Relaxed structures from a DFT study of Y on Mo's site beside an adatom of H in free-standing monolayer 2H-MoS2

They can include metastable forms and reference structures, such as a clean host or a free molecule. Learned potentials proposed many of the starting structures, and made any amorphous part.

A slab (HMo35S72Y), relaxed in r2SCAN+rVV10:
109
Lattice="19.0338 0 0 -9.5169 16.4837 0 0 0 19" pbc="T T F"
S 6.348 1.835 7.944
S 9.505 1.838 7.942
S 12.653 1.844 7.943
S 15.783 1.877 7.923
S 0.01 2.062 7.885
S -1.616 4.639 7.941
S 4.761 4.582 7.944
S 7.924 4.584 7.943
S 11.085 4.589 7.942
S 14.247 4.605 7.943
S 1.602 4.669 7.938
S -3.177 7.342 7.938
S 3.176 7.349 7.938
S 6.343 7.327 7.943
S 9.509 7.329 7.943
S 12.678 7.334 7.942
S -0.004 7.353 7.938
S -4.734 10.05 7.938
S -1.574 10.071 7.938
S 1.583 10.075 7.939
S 4.74 10.059 7.938
S 7.929 10.07 7.944
S 11.102 10.069 7.944
S -6.261 12.746 7.936
S -3.128 12.795 7.936
S 0.008 12.812 7.938
S 3.147 12.811 7.938
S 6.275 12.762 7.938
S -7.701 15.435 7.897
S 7.736 15.444 7.885
S -4.652 15.533 7.936
S -1.554 15.559 7.938
S 1.57 15.565 7.938
S 4.691 15.564 7.941
S 3.158 1.822 7.971
S 9.518 12.838 7.971
Mo 9.521 0.002 9.5
Mo 12.648 0.004 9.5
Mo 15.767 -0.001 9.5
H 17.285 1.01 9.498
Mo 4.759 2.748 9.5
Mo -1.632 2.83 9.5
Mo 7.925 2.753 9.5
Mo 11.079 2.759 9.5
Mo 14.226 2.776 9.5
Mo 1.596 2.874 9.5
Mo -0.008 5.541 9.5
Mo 3.188 5.535 9.5
Mo 6.342 5.499 9.5
Mo 9.506 5.501 9.5
Mo 12.667 5.51 9.5
Mo 15.837 5.529 9.5
Mo -4.758 8.238 9.5
Mo 4.755 8.244 9.5
Mo 7.925 8.242 9.5
Mo 11.095 8.244 9.5
Mo -1.587 8.253 9.5
Mo 1.585 8.255 9.5
Mo -6.313 10.945 9.5
Mo -3.15 10.973 9.5
Mo 0.005 10.986 9.5
Mo 3.161 10.984 9.5
Mo 6.318 10.956 9.5
Mo 9.517 10.989 9.5
Mo -7.81 13.656 9.5
Mo -4.691 13.698 9.5
Mo -1.561 13.725 9.5
Mo 1.576 13.732 9.5
Mo 4.714 13.721 9.5
Mo 7.826 13.665 9.5
Mo -6.214 16.419 9.5
Y -9.49 16.469 9.5
Mo -3.118 16.479 9.5
S 3.158 1.822 11.029
S 9.518 12.838 11.029
S 6.348 1.835 11.057
S 9.505 1.838 11.058
S 12.653 1.844 11.057
S 15.784 1.877 11.077
S 0.01 2.062 11.115
S -1.616 4.639 11.059
S 4.761 4.582 11.056
S 7.924 4.584 11.057
S 11.085 4.589 11.058
S 14.247 4.604 11.057
S 1.602 4.669 11.062
S -3.177 7.342 11.063
S 3.175 7.349 11.063
S 6.343 7.327 11.058
S 9.509 7.329 11.057
S 12.678 7.334 11.058
S -0.004 7.353 11.063
S -4.734 10.05 11.062
S -1.574 10.071 11.062
S 1.583 10.075 11.062
S 4.74 10.059 11.063
S 7.929 10.07 11.056
S 11.102 10.069 11.057
S -6.261 12.746 11.064
S -3.127 12.795 11.065
S 0.008 12.812 11.062
S 3.147 12.811 11.063
S 6.275 12.762 11.062
S -7.701 15.435 11.103
S 7.736 15.445 11.115
S -4.652 15.533 11.064
S -1.554 15.559 11.062
S 1.57 15.565 11.062
S 4.691 15.564 11.059

A slab (HMo35S72Y), relaxed in HSE06:
109
Lattice="18.902 0 0 -9.451 16.3696 0 0 0 19" pbc="T T F"
S 9.437 1.825 7.948
S 12.563 1.831 7.948
S 15.674 1.864 7.933
S 0.007 2.053 7.891
S -1.606 4.608 7.947
S 1.589 4.638 7.944
S 7.868 4.553 7.949
S 11.007 4.559 7.947
S 14.147 4.574 7.949
S -3.157 7.292 7.944
S -0.005 7.303 7.944
S 3.152 7.298 7.945
S 9.442 7.279 7.95
S 12.588 7.284 7.948
S -4.703 9.981 7.945
S -1.565 10.001 7.944
S 1.571 10.005 7.945
S 4.706 9.99 7.945
S -6.216 12.657 7.942
S -3.107 12.706 7.942
S 0.007 12.723 7.944
S 3.124 12.722 7.944
S 6.228 12.674 7.944
S -7.638 15.323 7.9
S 7.677 15.336 7.891
S -4.618 15.424 7.941
S -1.544 15.451 7.944
S 1.558 15.457 7.943
S 4.657 15.456 7.947
S 3.135 1.809 7.981
S 6.302 1.823 7.951
S 4.726 4.551 7.951
S 6.297 7.277 7.95
S 7.872 10.001 7.952
S 11.023 10 7.951
S 9.451 12.75 7.981
Mo 9.454 0.002 9.497
Mo 12.558 0.004 9.497
Mo 15.651 0.001 9.498
H 17.164 1.002 9.504
Mo 4.727 2.731 9.5
Mo 7.869 2.735 9.498
Mo 11.001 2.74 9.497
Mo 14.125 2.758 9.497
Mo 17.275 2.814 9.499
Mo 1.582 2.859 9.5
Mo -0.01 5.504 9.499
Mo 3.163 5.497 9.499
Mo 6.297 5.462 9.499
Mo 9.438 5.464 9.498
Mo 12.578 5.472 9.497
Mo 15.726 5.492 9.498
Mo -1.578 8.196 9.498
Mo 1.573 8.198 9.499
Mo 4.72 8.188 9.499
Mo 7.869 8.185 9.499
Mo 11.017 8.187 9.499
Mo 14.176 8.181 9.498
Mo -6.269 10.87 9.5
Mo -3.129 10.897 9.498
Mo 0.004 10.911 9.498
Mo 3.137 10.908 9.499
Mo 6.272 10.881 9.5
Mo 9.449 10.911 9.5
Mo -7.751 13.554 9.501
Mo -4.658 13.603 9.5
Mo -1.551 13.63 9.498
Mo 1.564 13.637 9.497
Mo 4.679 13.626 9.498
Mo 7.765 13.57 9.501
Mo -6.162 16.305 9.501
Y -9.417 16.35 9.501
Mo -3.097 16.364 9.499
S 3.136 1.81 11.019
S 6.304 1.823 11.047
S 9.438 1.825 11.047
S 12.563 1.831 11.046
S -1.607 4.609 11.05
S 4.726 4.552 11.047
S 7.869 4.553 11.047
S 11.007 4.558 11.047
S 14.146 4.574 11.046
S 6.297 7.277 11.048
S 9.442 7.278 11.047
S 12.589 7.283 11.048
S 7.872 10 11.048
S 11.024 9.999 11.048
S 9.45 12.749 11.02
S 4.656 15.457 11.05
S 15.672 1.865 11.064
S 0.006 2.054 11.109
S 1.588 4.639 11.055
S -3.157 7.292 11.052
S -0.005 7.303 11.053
S 3.152 7.299 11.053
S -4.702 9.98 11.053
S -1.564 10.001 11.052
S 1.571 10.006 11.052
S 4.705 9.99 11.053
S -6.215 12.657 11.058
S -3.105 12.706 11.055
S 0.007 12.723 11.052
S 3.123 12.722 11.053
S 6.227 12.674 11.055
S -7.638 15.323 11.102
S 7.676 15.337 11.109
S -4.617 15.424 11.058
S -1.543 15.451 11.052
S 1.558 15.457 11.051

A slab (HMo35S72Y, charge +2, net moment 2 μB), relaxed in HSE06:
109
Lattice="18.902 0 0 -9.451 16.3696 0 0 0 19" pbc="T T F"
S 6.308 1.826 7.345
S 0.007 2.109 7.277
S 4.735 4.549 7.344
S 14.152 4.557 7.346
S -1.61 4.655 7.328
S 1.599 4.679 7.321
S -3.163 7.302 7.342
S -0.003 7.324 7.342
S 3.159 7.304 7.349
S 12.591 7.269 7.346
S -4.709 9.979 7.342
S -1.567 10.008 7.346
S 11.023 9.978 7.347
S -6.224 12.647 7.328
S -3.11 12.704 7.343
S -7.62 15.32 7.278
S -4.599 15.414 7.321
S -1.546 15.453 7.349
S 3.125 1.804 7.367
S 9.445 1.821 7.35
S 12.576 1.823 7.359
S 15.733 1.821 7.369
S 7.874 4.546 7.351
S 11.012 4.546 7.35
S 6.3 7.269 7.35
S 9.443 7.263 7.35
S 1.572 10.011 7.352
S 4.708 9.983 7.358
S 7.867 9.979 7.359
S 6.225 12.65 7.352
S 0.005 12.725 7.352
S 3.121 12.715 7.363
S 9.444 12.715 7.369
S 7.636 15.322 7.358
S 4.616 15.435 7.352
S 1.549 15.455 7.358
Y 0.026 0.014 8.799
Mo 6.342 -0.001 8.897
Mo 9.447 0.005 8.908
Mo 12.549 -0.001 8.919
Mo 4.724 2.727 8.89
Mo 7.874 2.727 8.901
Mo 11.007 2.732 8.906
Mo 14.152 2.744 8.902
Mo -1.608 2.873 8.881
Mo 1.581 2.914 8.877
Mo -0.005 5.52 8.892
Mo 3.17 5.492 8.897
Mo 6.299 5.456 8.901
Mo 9.444 5.452 8.901
Mo 12.586 5.459 8.899
Mo 15.723 5.498 8.895
Mo -1.582 8.203 8.9
Mo 1.575 8.205 8.904
Mo 4.728 8.179 8.908
Mo 7.87 8.166 8.906
Mo 11.021 8.17 8.899
Mo 14.17 8.181 8.898
Mo -3.138 10.897 8.9
Mo 0 10.913 8.907
Mo 3.136 10.899 8.914
Mo 6.273 10.868 8.919
Mo 9.452 10.884 8.902
Mo 12.623 10.867 8.896
Mo -7.767 13.54 8.882
Mo 7.767 13.503 8.914
Mo -4.672 13.605 8.893
Mo -1.558 13.631 8.904
Mo 1.556 13.636 8.914
Mo 4.681 13.615 8.918
Mo -6.136 16.281 8.878
Mo 6.127 16.344 8.913
S 3.113 1.797 10.395
S 6.298 1.826 10.447
S 15.742 1.843 10.425
S 0.005 2.059 10.443
S 4.73 4.541 10.447
S 14.156 4.562 10.45
S 9.467 12.711 10.426
S -7.665 15.344 10.443
S 9.44 1.825 10.459
S 12.577 1.837 10.459
S 7.873 4.545 10.451
S -1.604 4.641 10.451
S 11.014 4.551 10.453
S 1.592 4.658 10.457
S -3.163 7.298 10.454
S -0.007 7.314 10.455
S 3.155 7.294 10.457
S 6.301 7.262 10.459
S 9.448 7.262 10.454
S 12.592 7.27 10.451
S -4.712 9.981 10.454
S -1.573 10.004 10.458
S 1.565 10.004 10.465
S 4.704 9.973 10.469
S 7.879 9.973 10.459
S 11.029 9.977 10.45
S 6.226 12.648 10.485
S -6.234 12.659 10.452
S -3.12 12.706 10.455
S -0.004 12.723 10.465
S 3.115 12.711 10.469
S -4.621 15.419 10.458
S 4.616 15.437 10.485
S 7.699 15.358 10.454
S -1.557 15.454 10.457
S 1.538 15.456 10.469
H 7.306 15.131 11.723

A slab (HMo35S72Y, charge +2), relaxed in rev-vdW-DF2:
109
Lattice="19.0201 0 0 -9.5101 16.4719 0 0 0 19" pbc="T T F"
S 3.16 1.825 7.342
S 6.35 1.835 7.33
S 9.504 1.832 7.334
S 12.656 1.834 7.342
S 15.833 1.832 7.345
S 0.002 2.109 7.265
S 4.764 4.582 7.33
S 7.923 4.575 7.334
S 11.082 4.574 7.334
S 14.243 4.586 7.33
S -1.619 4.684 7.317
S 1.611 4.696 7.315
S -3.18 7.348 7.326
S 6.338 7.314 7.334
S 9.502 7.31 7.333
S 12.672 7.316 7.329
S -0.001 7.367 7.327
S 3.177 7.35 7.333
S -4.736 10.044 7.325
S 4.736 10.046 7.341
S 7.916 10.043 7.342
S 11.093 10.042 7.329
S -1.576 10.071 7.331
S 1.581 10.073 7.337
S -6.264 12.729 7.316
S 6.263 12.728 7.336
S -3.13 12.787 7.325
S 0.004 12.805 7.336
S 3.139 12.793 7.345
S 9.503 12.794 7.343
S -7.683 15.42 7.264
S -4.638 15.52 7.314
S -1.556 15.548 7.332
S 4.643 15.531 7.336
S 1.559 15.551 7.341
S 7.691 15.422 7.356
Y 0.033 0.018 8.794
Mo 6.386 0 8.902
Mo 9.506 0.004 8.912
Mo 12.626 0.001 8.922
Mo 4.753 2.744 8.896
Mo 7.925 2.746 8.906
Mo 11.077 2.749 8.91
Mo 14.248 2.757 8.904
Mo -1.613 2.875 8.883
Mo 1.598 2.895 8.881
Mo 3.193 5.531 8.903
Mo 6.34 5.49 8.906
Mo 9.504 5.487 8.905
Mo 12.666 5.494 8.903
Mo 15.82 5.532 8.9
Mo -0.005 5.553 8.898
Mo 4.757 8.23 8.913
Mo 7.919 8.219 8.91
Mo 11.091 8.222 8.902
Mo 14.259 8.233 8.903
Mo -1.59 8.254 8.905
Mo 1.585 8.254 8.91
Mo 6.313 10.934 8.922
Mo 12.701 10.934 8.899
Mo -3.156 10.968 8.905
Mo 0 10.981 8.912
Mo 3.157 10.968 8.919
Mo 9.511 10.96 8.903
Mo -7.829 13.638 8.881
Mo 7.829 13.593 8.911
Mo -4.703 13.692 8.896
Mo -1.569 13.717 8.909
Mo 1.567 13.721 8.918
Mo 4.71 13.7 8.92
Mo -6.205 16.408 8.88
Mo 6.175 16.455 8.911
S 3.146 1.816 10.43
S 9.523 12.794 10.45
S 6.34 1.835 10.472
S 9.5 1.837 10.484
S 12.659 1.848 10.482
S 15.842 1.85 10.45
S -0.002 2.053 10.461
S 4.76 4.572 10.473
S 7.923 4.574 10.477
S 11.084 4.579 10.478
S 14.246 4.589 10.474
S -1.613 4.664 10.471
S 1.604 4.671 10.474
S -3.181 7.343 10.479
S 3.174 7.34 10.485
S 6.341 7.309 10.485
S 9.508 7.31 10.477
S 12.672 7.317 10.476
S -0.005 7.356 10.483
S -4.741 10.046 10.479
S 4.734 10.037 10.495
S 7.93 10.039 10.481
S 11.098 10.043 10.473
S -1.583 10.068 10.484
S 1.576 10.067 10.491
S -6.278 12.743 10.468
S 6.27 12.731 10.501
S -3.142 12.789 10.481
S -0.004 12.803 10.49
S 3.137 12.792 10.494
S -7.733 15.444 10.461
S -4.663 15.525 10.473
S 4.65 15.535 10.502
S 7.757 15.46 10.46
S -1.567 15.55 10.484
S 1.549 15.553 10.494
H 7.341 15.22 11.736

A slab (HMo35S72Y, charge +1, net moment 1 μB), relaxed in rev-vdW-DF2:
109
Lattice="19.0201 0 0 -9.5101 16.4719 0 0 0 19" pbc="T T F"
S 0.004 2.103 7.272
S -1.614 4.679 7.338
S 1.616 4.688 7.34
S -3.176 7.348 7.348
S 0.001 7.366 7.348
S -4.733 10.046 7.348
S -6.264 12.733 7.337
S -3.13 12.788 7.348
S -7.685 15.422 7.272
S -4.641 15.525 7.34
S 3.179 1.834 7.352
S 6.355 1.833 7.353
S 9.505 1.831 7.361
S 12.659 1.833 7.366
S 15.829 1.829 7.364
S 4.766 4.586 7.352
S 7.926 4.575 7.358
S 11.084 4.573 7.357
S 14.246 4.587 7.35
S 6.34 7.314 7.36
S 9.504 7.311 7.357
S 12.675 7.317 7.354
S 3.178 7.351 7.355
S 4.735 10.046 7.365
S 7.917 10.045 7.366
S 11.097 10.043 7.35
S -1.574 10.072 7.355
S 1.582 10.072 7.362
S 6.261 12.726 7.357
S 0.004 12.805 7.362
S 3.139 12.793 7.37
S 9.499 12.794 7.365
S 7.679 15.415 7.353
S -1.554 15.547 7.355
S 1.558 15.549 7.366
S 4.643 15.53 7.357
Y 0.016 0.007 8.785
Mo 9.508 0.002 8.936
Mo 4.76 2.747 8.914
Mo 7.925 2.748 8.929
Mo 11.081 2.748 8.932
Mo 14.251 2.76 8.923
Mo -1.605 2.861 8.898
Mo 1.602 2.868 8.891
Mo 3.195 5.534 8.924
Mo 6.343 5.488 8.929
Mo 9.507 5.488 8.928
Mo 12.668 5.493 8.924
Mo 15.824 5.532 8.919
Mo -0.002 5.552 8.916
Mo -4.756 8.235 8.924
Mo 4.756 8.232 8.936
Mo 7.921 8.22 8.932
Mo 11.092 8.224 8.924
Mo -1.587 8.253 8.927
Mo 1.585 8.251 8.932
Mo 6.312 10.934 8.943
Mo 12.704 10.936 8.919
Mo -3.155 10.97 8.927
Mo 0.002 10.981 8.936
Mo 3.157 10.968 8.943
Mo 9.516 10.961 8.923
Mo -7.833 13.649 8.899
Mo 7.828 13.595 8.927
Mo -4.702 13.692 8.916
Mo -1.571 13.718 8.933
Mo 1.568 13.72 8.943
Mo 4.71 13.699 8.941
Mo -6.223 16.424 8.891
Mo -3.119 16.47 8.924
Mo 3.116 16.469 8.944
Mo 6.178 16.453 8.927
S 3.156 1.821 10.446
S 6.341 1.834 10.493
S 9.501 1.837 10.505
S 12.664 1.847 10.501
S 15.843 1.845 10.466
S -0.003 2.033 10.467
S 4.759 4.573 10.493
S 7.925 4.575 10.5
S 11.087 4.579 10.499
S 14.252 4.59 10.493
S -1.608 4.655 10.484
S 1.605 4.654 10.483
S -3.177 7.341 10.499
S 3.174 7.338 10.507
S 6.342 7.308 10.505
S 9.51 7.311 10.499
S 12.676 7.318 10.495
S -0.004 7.351 10.503
S -4.741 10.048 10.499
S 4.735 10.037 10.517
S 7.932 10.043 10.5
S 11.101 10.046 10.493
S -1.582 10.067 10.506
S 1.576 10.064 10.513
S -6.281 12.749 10.485
S 6.273 12.733 10.52
S -3.145 12.791 10.503
S -0.005 12.803 10.513
S 3.139 12.793 10.517
S 9.521 12.797 10.465
S -7.749 15.45 10.467
S -4.676 15.533 10.483
S -1.567 15.55 10.508
S 4.654 15.536 10.52
S 7.76 15.461 10.483
S 1.551 15.552 10.517
H 7.281 15.183 11.728

A slab (HMo35S72Y), relaxed in rev-vdW-DF2:
109
Lattice="19.0201 0 0 -9.5101 16.4719 0 0 0 19" pbc="T T F"
S 0.005 2.099 7.286
S -1.617 4.675 7.347
S 1.611 4.693 7.344
S -6.27 12.734 7.347
S -7.69 15.427 7.286
S -4.64 15.52 7.343
S 3.164 1.827 7.368
S 6.349 1.832 7.36
S 9.504 1.83 7.369
S 12.656 1.83 7.371
S 15.825 1.837 7.366
S 4.761 4.583 7.361
S 7.923 4.574 7.367
S 11.083 4.574 7.365
S 14.246 4.587 7.359
S 6.337 7.315 7.369
S 9.503 7.311 7.365
S 12.674 7.317 7.363
S -3.176 7.35 7.354
S -0.001 7.368 7.355
S 3.175 7.352 7.362
S -4.732 10.046 7.353
S 4.734 10.048 7.371
S 7.913 10.045 7.371
S 11.096 10.044 7.359
S -1.574 10.072 7.362
S 1.581 10.074 7.369
S 6.269 12.734 7.367
S -3.13 12.787 7.355
S 0.005 12.804 7.369
S 3.14 12.794 7.374
S 9.503 12.786 7.366
S 7.697 15.425 7.359
S -1.555 15.545 7.362
S 1.559 15.547 7.371
S 4.653 15.534 7.367
Y 0.018 0.01 8.81
Mo 9.507 -0.001 8.942
Mo 4.753 2.744 8.921
Mo 7.922 2.746 8.935
Mo 11.08 2.749 8.938
Mo -1.615 2.85 8.903
Mo 14.246 2.757 8.928
Mo 1.59 2.881 8.901
Mo -3.196 5.538 8.925
Mo 3.19 5.535 8.93
Mo 6.339 5.488 8.935
Mo 9.504 5.487 8.936
Mo 12.667 5.492 8.931
Mo -0.003 5.555 8.922
Mo -4.755 8.236 8.931
Mo 4.753 8.234 8.942
Mo 7.921 8.221 8.939
Mo 11.09 8.224 8.931
Mo -1.588 8.254 8.933
Mo 1.584 8.255 8.939
Mo -6.312 10.935 8.924
Mo 6.309 10.935 8.947
Mo -3.156 10.97 8.933
Mo 0.001 10.982 8.942
Mo 3.156 10.971 8.948
Mo 9.511 10.959 8.928
Mo -7.85 13.648 8.903
Mo 7.847 13.61 8.928
Mo -4.701 13.692 8.922
Mo -1.569 13.716 8.938
Mo 1.569 13.72 8.948
Mo 4.709 13.7 8.943
Mo -6.22 16.408 8.9
Mo -3.121 16.467 8.929
Mo 3.115 16.468 8.947
Mo 6.2 16.463 8.928
S 3.143 1.815 10.447
S 6.335 1.832 10.497
S 9.5 1.835 10.509
S 12.662 1.843 10.505
S 15.84 1.851 10.471
S -0.001 2.041 10.477
S 4.754 4.57 10.497
S 7.921 4.573 10.505
S 11.087 4.579 10.505
S 14.253 4.588 10.496
S -1.611 4.651 10.486
S 1.601 4.663 10.493
S -3.178 7.343 10.506
S 3.171 7.34 10.512
S 6.339 7.31 10.509
S 9.509 7.312 10.505
S 12.675 7.318 10.499
S -0.005 7.353 10.508
S -4.74 10.049 10.506
S 4.734 10.041 10.522
S 7.927 10.044 10.505
S 11.1 10.049 10.496
S -1.583 10.068 10.511
S 1.576 10.067 10.518
S 6.282 12.741 10.516
S -6.287 12.751 10.485
S -3.145 12.791 10.508
S -0.004 12.803 10.518
S 3.142 12.795 10.521
S 9.524 12.792 10.471
S -7.743 15.45 10.477
S -4.671 15.526 10.492
S -1.568 15.548 10.512
S 4.665 15.541 10.515
S 7.764 15.464 10.496
S 1.553 15.551 10.522
H 7.237 15.161 11.714

A slab (HMo35S72Y, charge -1, net moment 1 μB), relaxed in rev-vdW-DF2:
109
Lattice="19.0201 0 0 -9.5101 16.4719 0 0 0 19" pbc="T T F"
S 0 2.056 7.345
S -7.72 15.437 7.296
S 7.72 15.437 7.296
S 3.179 1.838 7.389
S 6.351 1.837 7.372
S 9.51 1.835 7.371
S 12.668 1.837 7.372
S 15.841 1.838 7.388
S 4.761 4.59 7.377
S 7.928 4.584 7.372
S 11.092 4.584 7.372
S 14.259 4.59 7.377
S -1.608 4.652 7.369
S 1.608 4.652 7.369
S -3.173 7.343 7.371
S 0 7.35 7.372
S 3.173 7.343 7.37
S 6.342 7.326 7.373
S 9.51 7.326 7.372
S 12.678 7.327 7.373
S -4.734 10.052 7.366
S -1.578 10.068 7.368
S 1.577 10.068 7.368
S 4.733 10.052 7.366
S 7.922 10.065 7.37
S 11.098 10.065 7.37
S 6.267 12.75 7.356
S -6.267 12.75 7.357
S -3.137 12.795 7.363
S 0 12.803 7.366
S 3.137 12.795 7.362
S 9.51 12.827 7.387
S -4.675 15.538 7.363
S -1.562 15.549 7.363
S 1.562 15.549 7.363
S 4.675 15.538 7.363
Mo 4.768 2.755 8.941
Mo 7.931 2.753 8.939
Mo 11.089 2.753 8.938
Mo 14.252 2.755 8.941
Mo -1.634 2.859 8.944
Mo 1.634 2.859 8.944
Mo -3.186 5.535 8.948
Mo 0 5.539 8.944
Mo 3.186 5.536 8.948
Mo 6.346 5.5 8.942
Mo 9.51 5.498 8.94
Mo 12.674 5.5 8.942
Mo -4.752 8.241 8.942
Mo 4.752 8.241 8.942
Mo 7.925 8.24 8.94
Mo 11.095 8.24 8.94
Mo -1.585 8.253 8.944
Mo 1.585 8.253 8.944
Mo 6.31 10.95 8.937
Mo -6.31 10.95 8.937
Mo -3.153 10.974 8.94
Mo 0 10.981 8.941
Mo 3.153 10.974 8.94
Mo 9.51 10.985 8.933
Mo -7.823 13.662 8.924
Mo -4.704 13.7 8.935
Mo -1.569 13.719 8.938
Mo 1.569 13.719 8.938
Mo 4.704 13.7 8.934
Mo 7.823 13.662 8.924
Y 9.511 16.445 8.88
Mo -6.242 16.45 8.931
Mo -3.124 16.466 8.936
Mo 0 16.47 8.938
Mo 3.124 16.466 8.936
Mo 6.243 16.45 8.93
S 3.189 1.828 10.489
S 6.354 1.833 10.504
S 9.51 1.834 10.506
S 12.666 1.833 10.504
S 15.831 1.828 10.489
S 0 2.006 10.533
S 4.768 4.588 10.51
S 7.929 4.582 10.508
S 11.091 4.582 10.508
S 14.252 4.587 10.51
S -1.61 4.658 10.522
S 1.61 4.658 10.521
S 6.344 7.328 10.509
S 9.51 7.327 10.507
S 12.676 7.328 10.509
S -3.176 7.35 10.519
S 0 7.353 10.518
S 3.176 7.35 10.519
S -4.737 10.057 10.514
S -1.578 10.072 10.516
S 1.578 10.072 10.516
S 4.737 10.057 10.514
S 7.925 10.07 10.504
S 11.095 10.071 10.504
S -6.276 12.76 10.508
S -3.14 12.798 10.513
S 0 12.806 10.513
S 3.14 12.798 10.513
S 6.277 12.76 10.507
S 9.51 12.837 10.467
S -7.741 15.451 10.534
S -4.682 15.539 10.505
S -1.564 15.549 10.512
S 1.564 15.549 10.512
S 4.682 15.539 10.504
S 7.742 15.451 10.534
H 0.002 2.704 11.704

A slab (HMo35S72Y, charge -2), relaxed in rev-vdW-DF2:
109
Lattice="19.0201 0 0 -9.5101 16.4719 0 0 0 19" pbc="T T F"
S -0.007 2.042 7.3
S -7.745 15.445 7.3
S 7.755 15.458 7.344
S 3.158 1.823 7.398
S 6.341 1.825 7.38
S 9.508 1.827 7.383
S 12.674 1.826 7.391
S 15.854 1.831 7.414
S -1.602 4.641 7.38
S 1.594 4.645 7.37
S 4.751 4.579 7.38
S 7.922 4.573 7.382
S 11.092 4.573 7.386
S 14.261 4.578 7.39
S -3.172 7.341 7.378
S 3.168 7.343 7.374
S 6.336 7.32 7.383
S 9.506 7.319 7.386
S 12.679 7.32 7.386
S -0.002 7.352 7.374
S -4.738 10.054 7.378
S -1.578 10.07 7.376
S 1.579 10.071 7.376
S 4.738 10.057 7.379
S 7.918 10.062 7.39
S 11.095 10.061 7.389
S -6.292 12.764 7.379
S -3.144 12.794 7.374
S 0.002 12.804 7.376
S 3.147 12.799 7.38
S 6.292 12.766 7.377
S 9.512 12.814 7.413
S -4.69 15.53 7.37
S -1.567 15.544 7.374
S 1.568 15.547 7.38
S 4.692 15.539 7.378
Y 0.043 0.025 8.934
Mo 4.754 2.745 8.944
Mo 7.923 2.742 8.947
Mo 1.602 2.843 8.943
Mo -0.001 5.542 8.948
Mo 3.174 5.53 8.945
Mo 6.336 5.49 8.947
Mo 4.747 8.238 8.95
Mo -1.584 8.254 8.95
Mo 1.583 8.254 8.948
Mo -3.154 10.973 8.949
Mo 0.001 10.982 8.949
Mo -4.711 13.7 8.948
Mo -1.571 13.715 8.948
Mo -6.247 16.437 8.943
Mo -3.134 16.456 8.945
Mo 11.087 2.743 8.953
Mo 14.256 2.748 8.959
Mo -1.608 2.838 8.954
Mo -3.18 5.53 8.953
Mo 9.505 5.488 8.951
Mo 12.675 5.492 8.953
Mo -4.751 8.238 8.952
Mo 7.919 8.23 8.953
Mo 11.094 8.231 8.952
Mo -6.311 10.952 8.952
Mo 3.155 10.974 8.951
Mo 6.308 10.954 8.958
Mo 9.507 10.972 8.958
Mo 7.848 13.639 8.961
Mo -7.857 13.659 8.953
Mo 1.571 13.717 8.952
Mo 4.714 13.703 8.953
Mo 6.225 16.449 8.961
Mo -0.003 16.464 8.95
Mo 3.13 16.458 8.958
S 3.159 1.824 10.487
S 6.337 1.825 10.51
S 9.502 1.827 10.517
S 12.666 1.829 10.522
S 15.852 1.844 10.506
S -1.598 4.645 10.524
S 1.598 4.642 10.52
S 4.749 4.576 10.51
S 7.918 4.572 10.514
S 11.089 4.575 10.518
S 14.26 4.584 10.519
S -3.17 7.343 10.524
S 3.166 7.339 10.521
S 6.333 7.316 10.516
S 9.506 7.316 10.518
S 12.679 7.321 10.518
S 0 7.351 10.523
S 4.731 10.049 10.525
S -4.736 10.055 10.524
S -1.578 10.07 10.523
S 1.577 10.069 10.523
S 7.917 10.055 10.521
S 11.1 10.058 10.518
S -6.287 12.765 10.523
S -3.144 12.796 10.523
S -0.001 12.803 10.523
S 3.142 12.795 10.525
S 6.281 12.755 10.535
S 9.523 12.806 10.506
S -4.691 15.534 10.52
S -1.571 15.544 10.521
S 1.558 15.544 10.526
S 4.677 15.533 10.536
S 7.783 15.475 10.549
S 0.002 2.039 10.585
S -7.743 15.453 10.584
H 7.146 15.108 11.7
